Computed values

Calculations on SiH3Me adsorbed on bare Cu(111) (molecularly adsorbed at 1.14 per nm²) with r2SCAN+rVV10 (remark: this method missed its lab check) yield an electronic adsorption energy ΔE_ads, exothermic negative of -0.68 eV. With HSE06-D3//r2SCAN+rVV10, we obtain for HfCp(NMe2)3 adsorbed on amorphous Si3N4 with 4.3 NH2 and 4.3 NH per nm² (coverage 0.86 per nm², intact) (remark: not checked against measurements; one small patch, and a learned potential made the glass; the surface is metastable, as it has a lower form) an electronic adsorption energy ΔE_ads, exothermic negative of -1.15 eV. Calculations on TiCl4 on fluorinated anatase TiO2(101), 5.2 terminal + 5.2 bridging F per nm² (molecularly adsorbed at 0.86 per nm²) with rev-vdW-DF2//r2SCAN+rVV10 (remark: not checked against measurements) yield an electronic adsorption energy ΔE_ads, exothermic negative of -0.29 eV. With HSE06-D3//r2SCAN+rVV10, we obtain for aniline adsorbed on bare Si0.5Ge0.5(100), with buckled dimers (p(2×2)) (molecularly adsorbed at 0.82 per nm²) (remark: the same calculation in r2SCAN+rVV10 missed its lab check; one random arrangement of the alloy) an electronic adsorption energy ΔE_ads, exothermic negative of -1.70 eV. Calculations on clean GaN(10-10) with adsorbed SiCl4 (molecularly adsorbed at 1.01 per nm²) with ωB97M-V//r2SCAN+rVV10 (remark: not checked against measurements; at best metastable, as a reacted form is lower in r2SCAN+rVV10) yield an electronic adsorption energy ΔE_ads, exothermic negative of -0.71 eV. Calculations on RuCp2 adsorbed on Ru(0001) precovered with 10.1 H per nm² (1.59 nm² surface supercell) with rev-vdW-DF2 (remark: this method missed its lab check on clean surfaces; the search may have missed a lower arrangement of the layer) yield an adsorbate binding energy (negative = attractive) of -0.87 eV and an E_ads − E_ads(clean surface), positive if weaker of 0.27 eV. Calculations on F adatom on clean Mo(110) (surface coverage 0.89 /nm²) with rev-vdW-DF2 (remark: the same calculation in r2SCAN+rVV10 missed its lab check) yield an electronic adsorption energy ΔE_ads, exothermic negative of -5.19 eV and an adsorption energy E_ads, with ½ E(F2) as the adsorbate reference of -4.01 eV. Calculations on GaI3 adsorbed on the hydroxylated α-Al2O3 (0001) surface (15.3 bridging OH nm⁻²) (molecularly adsorbed at 0.73 per nm²) with r2SCAN+rVV10 (remark: not checked against measurements; counts from the monomer, though the vapour can be largely dimers) yield an electronic adsorption energy ΔE_ads, exothermic negative of -1.78 eV. With optB88-vdW//rev-vdW-DF2, we obtain for SiH3CH2CHCH2 on the Si-terminated (111) surface of NiSi2 (remark: the same calculation in rev-vdW-DF2 missed its lab check) an adsorbate binding energy (negative = attractive) of -1.12 eV and a formation energy referenced to gas-phase CH4, SiH4 and H2 of 1.89 eV. With ωB97M-V//r2SCAN+rVV10, we obtain for BuSH adsorbed on fluorinated monoclinic HfO2(-111), with 18.3 F per nm² (molecularly adsorbed at 0.76 per nm²) (remark: not checked against measurements; the surface is metastable, as it has a lower form; a bond of the surface opens) an electronic adsorption energy ΔE_ads, exothermic negative of -1.03 eV. Calculations on adsorbed HfCl4 on the O-terminated TiN(111) surface, where O fully occupies the next N layer and every third O carries one H (molecularly adsorbed at 1.08 per nm²) with r2SCAN+rVV10 (remark: not checked against measurements; an idealized termination) yield an electronic adsorption energy ΔE_ads, exothermic negative of -1.36 eV. With rev-vdW-DF2//r2SCAN+rVV10, we obtain for SiH2(NHtBu)2 adsorbed on bare α-quartz SiO2(0001), closed by siloxane bridges (coverage 0.70 per nm², intact) (remark: not checked against measurements) an electronic adsorption energy ΔE_ads, exothermic negative of -0.52 eV.